Zn$_3$In$_3$N$_4$ (space group R3m, #160) by r2SCAN => ΔH$_f$ 0.00 eV/atom
Cs3Sc8Th3S16 (space group R-3m) by PBEsol => ΔH$_f$ -1.90 eV/atom
NdSmGa$_2$O$_6$ (space group P2$_1$/m, #11) by r2SCAN => ΔH$_f$ -2.95 eV/atom
Ta$_3$V$_2$BeSi$_3$ (space group P6$_3$/mcm, #193) by r2SCAN => ΔH$_f$ -0.60 eV/atom
MnCo$_4$Al$_5$ (space group P4/mmm, #123) by r2SCAN => ΔH$_f$ -0.48 eV/atom
Y$_6$O$_6$(CN$_2$)$_2$Se (space group P$\bar{3}$m1, #164) by r2SCAN => ΔH$_f$ -2.66 eV/atom
Co$_4$GeAs$_3$ (space group Pm, #6) by r2SCAN => ΔH$_f$ -0.18 eV/atom
Ni$_6$Cd$_2$TlSn$_2$ (space group R$\bar{3}$m, #166) by r2SCAN => ΔH$_f$ -0.06 eV/atom